Calculated properties

Task: estimate the PBE result for SiC (P6̄m2) (remark: doubtful: it includes the strain energy of another functional's geometry).
Answer: total energy with respect to the R3m structure 1309 meV per atom